First-principles data

compound; space group; system; theory; remark; result
cubic BN (F-43m) with a 3.12% Cd fraction on the B sublattice (2.7×10²¹ cm⁻³); -; periodic neutral impurities, r2SCAN lattice of the undoped host, spin-orbit coupling neglected; HSE06 on r2SCAN geometries; "not checked against measurements; the valence band edge is ill-defined"; "calculated mean energy of the second-lowest minority-spin in-gap impurity band relative to the VBM 0.97 eV; calculated lowest energy of the second-lowest minority-spin intragap impurity band above the VB edge 0.86 eV; calculated second-lowest minority-spin in-gap impurity band, top above E_VBM 1.10 eV; electron occupancy of the next-to-lowest minority-spin impurity band in the gap 52 %; Cd share of the second-lowest minority-spin impurity band in the gap 20 %; 2nd-lowest minority-spin in-gap IB weight on Cd's neighbors 43 %"
rhodium aluminide (RhAl); Pm-3m, No. 221; V_Al–Ar complex, Ar adjacent to 8 Rh and 6 Al; r2SCAN; -; "lowest of the three local vibrational mode energies of Ar (host atoms fixed) 31 meV; Ar LVM energy (middle of 3 modes, fixed host) 31 meV; vibrational quantum hν of Ar in a rigid host (stiffest of three modes) 31 meV"
4H-SiC(0001), with one OH on each top Si atom; -; "band of the O-H stretch of hydrogen-bonded OH bonded to Hf and Si (the higher in wavenumber of 2 such; one mode per cell) at the reacting site after the step O-H* + Hf(NMe2)4 → O-Hf(NMe2)3* + HNMe2, 1.0 nm² cell"; rev-vdW-DF2; "not checked against measurements; an idealized termination; the product may have lower forms"; integrated IR absorption intensity per cell, polarised along the surface normal 2.1 km/mol
amorphous In-Ga oxide (In:Ga = 1:2); -; O atom (bonded to 1 In and 2 Ga at 1.86 to 2.11 Å), defect-free, quenched sample 6; r2SCAN; "such values missed their lab check; a learned potential made the glass"; "¹⁷O quadrupole coupling constant (C_Q) 5.40 MHz; EFG tensor asymmetry 0.68"
niobium nitride (NbN); P-6m2, No. 187; vacancy-assisted Os migration, occupying the Nb lattice site, associated with a missing Nb atom; PBEsol on r2SCAN geometries; "not checked against measurements; activation energies built on it missed their lab check"; "barrier to migration parallel to the (001) plane 3.66 eV; upper bound on the 3D migration barrier 4.16 eV; energy of the highest solute–vacancy exchange transition state above the lowest-energy solute–vacancy pair 3.47 eV"
initially clean Si(100)-p(2×2) buckled-dimer surface with F at a coverage of 13.5 × 10¹⁴ cm⁻²; -; one impact of a neutral 25 eV Kr atom, normal incidence, aimed 0.1 Å from the highest Si atom, on a line passing 1.30 Å from F 0.8 Å above the top and 1.50 Å from F 0.6 Å above the top, slab at 0 K, at the moment of greatest force on the projectile; r2SCAN molecular dynamics; "the slab is thin for this impact; one trajectory, not a mean"; projectile depth d below the host's uppermost atom (d < 0 above it) -1.58 Å
α-quartz SiO2(10-10) with a vicinal silanol density of 7.6 nm⁻²; -; etch step (*O)3Si(OH) + HF(g) + NH3(g) → (*O)2SiF(OH) + *OH + NH3(g) (HF breaking the Si-O back bond, with NH3 as the proton's relay), 1.31 nm² surface cell; r2SCAN+rVV10; a proton is already shared or passed in the adsorbed state; "zero-point energy correction to the barrier relative to the adsorbed reactant -0.09 eV; E_coads(with ZPE) − E_coads(without ZPE) for both molecules before reaction 0.24 eV"
a-Al2O3 on bixbyite-type In2O3(001); -; "In atom (bonded to 4 O at 2.15 to 2.27 Å and 1 In at 2.82 Å; 2.2 Å from the defect's centre; 1.3 Å into the bixbyite In2O3 from the interface) at an O vacancy (charge 0; 0.1 Å into the amorphous Al2O3 from the interface) in a stack"; HSE06 ΔSCF; "atoms' shifts narrowly missed their lab check; one small model of the interface; includes a wider rearrangement of the stack"; In 3d chemical shift relative to the same atom in the absence of the defect -0.39 eV
Cu in the Σ = 5 (310) symmetric tilt boundary of fcc Ir, tilt axis [001]; -; on Ir sites, solute coverage 4.28 atoms/nm²; r2SCAN; -; "nearest-neighbour Cu–Ir spacing (minimum) 2.74 Å; q_Bader(Cu solute) 0.39 e; change in grain boundary normal expansion with respect to the clean boundary -0.05 Å"
P-doped silica glass (PSG, atomic P/Si = 1/8, Si32P4O74 supercell); -; reaction P=O + HCl → P(Cl)-OH of one molecule with one P=O bond, at a 1.45 Å bond chosen as representative, where the P under attack has four O neighbors at 1.45, 1.57, 1.58 and 1.58 Å and the O of the double bond is bonded to 1 P; rev-vdW-DF2 on r2SCAN+rVV10 geometries; "the same calculation in r2SCAN+rVV10 missed its lab check on reaction energies; the glass is a bond-switching model"; ΔE_r with respect to the isolated gas molecule and the empty glass host (exothermic if < 0) 0.82 eV
wurtzite AlN; P63mc; Zr on Al's site next to Zr on Al's site, charge +1, spin 1/2, about Cs symmetry, nucleus: N with 2 Al at 1.85 to 1.87 Å and 2 Zr at 2.06 to 2.07 Å, 2.06 Å from the atom with the most spin; HSE06; -; "a_iso(¹⁴N) -1.40 MHz; ¹⁴N anisotropic hyperfine constant b (A∥ = a + 2b) 2.55 MHz; ¹⁴N nuclear quadrupole coupling constant 0.86 MHz; asymmetry parameter of the electric-field-gradient (EFG) tensor 0.11; Voronoi atomic spin population ρ 0.066 electrons; integrated p spin density inside the atomic PAW sphere 0.011 electrons"
Si3H8(ads) → SiH3SiHSiH3(ads) + H(ads) on Si-terminated tetragonal WSi2(112), N(CH3)2-precovered at 4.0 nm⁻²; -; surface cell area 1.24 nm²; RPBE//rev-vdW-DF2; the reactant is unbound in this method, so this means little; reaction barrier measured from the adsorbed reactant 2.31 eV
amorphous Ga-Zn oxide (Ga:Zn = 1:2); -; "O atom (bonded to 2 Ga and 2 Zn; 3.91 Å from the defect) at an O vacancy holding one H (charge -1; as H on metal; the missing O was bonded to 1 Ga and 2 Zn; nearest metals Zn at 1.3 Å, Zn at 2.0 Å, Ga at 2.7 Å, Ga at 3.2 Å and Ga at 3.4 Å)"; r2SCAN; "such values missed their lab check; a learned potential made the glass; metals trap two of the electrons, and in HSE06 such forms are almost never as stable as charge +1"; "¹⁷O quadrupole coupling constant (C_Q) -2.65 MHz; EFG tensor asymmetry 0.52"
TaTiN2; I41/amd, No. 141; substitutional vanadium impurity at the Ta site, ordered alloy; r2SCAN; -; "QTAIM atomic charge q(V) 1.48 e; local magnetic moment on V 1.60 μ_B; Ω_rel -1.2 Å3; nearest V–N separation 2.14 Å"
molybdenum (Mo); Im-3m, No. 229; periodically ordered alloy containing 1 La_Mo per 16 Mo lattice sites, charge-neutral Mo15La cell with Pm-3m symmetry, uniaxial tensile loading along [100], all other stress components relaxed to zero; r2SCAN; -; "bond length d of the most stretched Mo–Mo pair at a tensile strain of 10% 3.668 Å; bond length d of the most stretched Mo–Mo pair at a tensile strain of 10.5% 3.704 Å; bond length d of the most stretched Mo–Mo pair at a tensile strain of 11.2% 3.752 Å; bond length d of the most stretched Mo–Mo pair at a tensile strain of 11.9% 3.791 Å; bond length d of the most stretched Mo–Mo pair at a tensile strain of 12.5% 3.838 Å"
non-crystalline La2Si2O7; -; reaction Si-O + CH3OH → Si-OCH3 + H-O of one molecule with one Si-O bond, for one representative 1.66 Å Si–O bond, attacked Si coordinated by 4 O, leaving O by 2 Si, Si–O–Si angle 118°; transition-state theory on r2SCAN+rVV10; "not checked against measurements; a learned potential made the glass; other bonds change too; may be several orders of magnitude too high; the search is unsure in glasses with a metal; includes the molecule's move from another atom, where it may react more easily; no tunnelling or back reaction"; intrinsic rate constant at 25 °C with the molecule in place at the bond (log10 of the value in s⁻¹) -6.6
ordered Mg0.75Cd0.25Te; P-43m, No. 215; point defect O(Te), ordered alloy; HSE06; -; "nearest-neighbour distance d_NN of O (neighbour: Mg), charge 0 1.95 Å; O displacement from the ideal lattice site, charge state 0 0.62 Å; nearest-neighbour distance d_NN of O (neighbour: Mg), charge -1 1.94 Å; O displacement from the ideal lattice site, charge state -1 0.68 Å; nearest-neighbour distance d_NN of O (neighbour: Mg), charge -2 1.91 Å; O displacement from the ideal lattice site, charge state -2 1.09 Å"
a-GaZnO (Ga:Zn = 2:1); -; "O atom (neighbours Ga at 1.83 Å (which has 4 O), Ga at 1.84 Å (4 O), Zn at 1.94 Å (4 O); 2.25 Å from the defect) at an O vacancy (charge 0; the missing O was bonded to 2 Ga and 1 Zn; nearest metals Ga at 1.4 Å, Ga at 1.7 Å, Zn at 2.3 Å, Ga at 3.1 Å and Ga at 3.1 Å), 1 eV smearing, energy calibration from the experimental ZnO peak position"; r2SCAN with half a core hole; "not checked against measurements; a learned potential made the glass"; "O K-edge σ_abs at peak 1 of 2 1.16 Mb; oxygen K-edge photoabsorption cross section at peak 2 of 2 0.52 Mb"
amorphous GaF3; -; ligand transfer F* + Sn(acac)2 → acac* + SnF(acac), which hands acac to a top Ga atom (originally bonded to 5 F), 1.39 nm² cell; ωB97M-V//r2SCAN+rVV10; "not checked against measurements; one site of one small amorphous model"; "energy of the most stable bound configuration located relative to reactants at infinite separation -3.18 eV; ΔE_r from the lowest-energy bound state found to the separated products 2.02 eV"
bare Al(100) slab; -; one impact of a neutral 25 eV Ar atom, incidence along the surface normal, lateral distance 1.06 Å to one Al at the top and 1.96 Å to another Al at the top, slab temperature 0 K; PBEsol on r2SCAN geometries; "not checked against measurements; one trajectory, not a mean"; post-impact energy of the relaxed slab and all species leaving it, kinetic energy excluded, with respect to the original slab and the isolated projectile 1.32 eV
(111) face of bare platinum; -; ordered monolayer of the carboxylic acid C13H10O2 (R-COOH → RCOO* + ½ H2, R = biphenyl-4-yl), 3.75 molecules/nm², 1 per cell; BEEF-vdW on rev-vdW-DF2 geometries; "this kind of calculation missed its lab check; such changes were mostly too negative"; WF shift vs. uncoated substrate -1.82 eV
monoclinic ZrO2; P21/c; Y on Zr's site, charge +1, spin 1, about C1 symmetry; HSE06; a lower, rearranged state exists; "integrated spin density summed over all O sites 2.07 electrons; integrated spin density summed over all Y sites -0.01 electrons; integrated spin density summed over all Zr sites -0.07 electrons"
HfO2(-111) (monoclinic, hydroxylated, terminal OH 2.3/nm², bridging OH 2.3/nm²); -; "band of the bend of OH bonded to two Hf (the 4th highest in wavenumber of 5 such; one mode per cell) at the reacting site before the step O-H* + RuCp2 → O-Ru(C5H5)* + CpH, cell area 1.3 nm²"; rev-vdW-DF2; such values missed their lab check in r2SCAN+rVV10; harmonic vibrational frequency 709 1/cm
clean Ge(001)-(2×1) surface; -; "reaction BH3(g) → BH2* + H* (dissociative adsorption; BH2 goes to the Ge atom and H to the Sn atom) at neighbouring atoms of two dimers in one row (bare Ge and bare Sn), 2.56 nm² surface cell"; RPBE//r2SCAN+rVV10; not checked against measurements; E_rxn (product vs. separated reactants) -0.21 eV